Compound & Symmetry & System & Theory & Remark & Result & measured \\
\hline
orthorhombic W$_{2}$TlO$_{6}$ (010) surface & #65 & - & DFT-r2SCAN & - & work function 2.23 eV & - \\
monoclinic Ga$_{2}$BAs$_{3}$ (010) surface & #9 & - & DFT-r2SCAN & - & ionization potential 5.13 eV & - \\
rhombohedral Ga$_{2}$Fe$_{6}$BC & #166 & - & DFT-r2SCAN & - & theoretical band gap 0.00 eV & - \\
Cs2BeTi3O8 & P21 & - & DFT-r2SCAN & - & volume 18.2 Å³ per atom & - \\
orthorhombic Al$_{2}$CO & #33 & - & DFT-r2SCAN & - & volume 11.1 Å³ per atom & - \\
triclinic Fe$_{4}$As$_{5}$Se$_{3}$ & #1 & - & DFT-r2SCAN & - & net moment 0.02 μB per atom & - \\
tetragonal Zn$_{3}$Ag$_{3}$Sc$_{4}$ (001) surface & #123 & - & DFT-r2SCAN & - & surface energy 1.11 J/m² & - \\
hexagonal CaTe (11$\bar{2}$4) surface & #194 & - & r²SCAN+rVV10 & - & surface energy 0.66 J/m² & - \\
NiZrTe2 & P-3m1 & (01-11) surface, no spin & DFT-r2SCAN & - & work function 4.25 eV & - \\
tetragonal HgAu$_{7}$ (114) surface & #139 & - & DFT-r2SCAN & - & surface energy 0.77 J/m² & - \\
rhombohedral Al$_{2}$ScSe$_{4}$ & #166 & spin-paired calculation & r²SCAN+rVV10 & - & volume 24.0 Å³ per atom & - \\
Zn2Sn3Ta2O13 & P-1 & - & DFT-r2SCAN & - & density 7.42 g/cm³; energy above competing phases 53 meV/atom; cohesive energy 5.49 eV/atom & - \\
rhombohedral Be$_{10}$MgC$_{4}$N$_{2}$ & #166 & - & r²SCANh & - & volume 7.0 Å³ per atom & - \\
CsLaAu2Bi2 & P63/mmc & - & DFT-r2SCAN & - & density 8.79 g/cm³; energy above competing phases -7 meV/atom; cohesive energy 3.41 eV/atom; states at Fermi level 0.20 per eV per atom & - \\
MgGa2SnAs4 & I-42m & Ge on As's site & the study of a defect (r²SCAN+rVV10, against HSE06's band edges) & - & defect's formation energy in mid-gap, under the growth that favours it 1.16 eV & - \\
GeV2O7 & P-421m & - & DFT-HSE06 & - & theoretical band gap 4.77 eV & - \\
cubic Zr$_{21}$Y$_{6}$C$_{26}$ & #225 & - & DFT-r2SCAN & - & bulk modulus 196 GPa & - \\
tetragonal Co$_{5}$FeSc$_{2}$Si$_{2}$ & #127 & - & DFT-r2SCAN & - & density 6.32 g/cm³; energy above competing phases 111 meV/atom; cohesive energy 4.97 eV/atom; states at Fermi level 0.29 per eV per atom & - \\
Hf2Nb2C3As & P63/mmc & rich: C & DFT-r2SCAN & - & surface energy of the lowest termination of the easiest face at the C-rich limit 1.00 J/m²; work function of the lowest termination of the easiest face at the C-rich limit 5.51 eV & - \\
trigonal In$_{3}$Cd$_{15}$Zr$_{36}$N$_{19}$ & #156 & - & DFT-r2SCAN & - & energy of formation -1.10 eV per atom & - \\
rhombohedral Al$_{3}$CuNb$_{2}$ & #166 & - & DFT-r2SCAN & - & density 6.06 g/cm³; energy above competing phases -77 meV/atom; cohesive energy 5.08 eV/atom; states at Fermi level 0.10 per eV per atom & - \\
tetragonal CaSO$_{4}$ & #88 & - & DFT-r2SCAN & - & density 3.31 g/cm³; cohesive energy 5.07 eV/atom & CaSO4 (Cmcm): cohesive energy = 2887.8 kJ/mol (298 K, enthalpy of atomisation at 298.15 K); CaSO4 (anhydrite, Cmcm): density = 2.93 g/cm³ (pigment, specific gravity) \\
Na2CuP & Cmcm & - & DFT-r2SCAN & - & electronic permittivity by r2SCAN 8.81 & - \\
rhombohedral SnInTe$_{2}$ & #166 & - & DFT-r2SCAN & - & bulk modulus 44 GPa & - \\
tetragonal InHfIr$_{2}$ (110) surface & #139 & - & DFT-r2SCAN & - & surface energy 2.21 J/m² & - \\
rhombohedral Ba$_{6}$Ca$_{6}$MgC$_{13}$O$_{39}$ & #146 & - & DD-r²SCANH with spin-orbit coupling & - & theoretical band gap 8.97 eV & - \\
tetragonal Zr$_{2}$LaSi & #86 & - & DFT-r2SCAN & the magnetic order is undecided & largest atomic moment 0.14 μB; magnetisation 0.04 T; size of the spin polarisation at Fermi level 13 %; lead of parallel spins over the best other order 2 meV per magnetic atom & - \\
Nb3Ga2 & P4/mbm & - & DFT-r2SCAN & - & energy of formation -0.45 eV per atom & - \\
zinc blende RuN & - & spin-paired calculation & r²SCANh & - & density 8.34 g/cm³ & - \\
trigonal Sn$_{5}$As$_{6}$ & #164 & spin-paired calculation & DFT-r2SCAN & - & energy of formation 0.06 eV per atom & - \\
tetragonal BeGeAs$_{2}$ (110) surface & #122 & slab: large & the study of adsorption in HSE06 (starting from r²SCAN's structures) & - & adsorption energy of CO by HSE06 -0.69 eV & - \\
spinel Sc$_{2}$CdSe$_{4}$ (111) surface & - & - & r²SCAN+rVV10 & - & surface energy 0.79 J/m² & - \\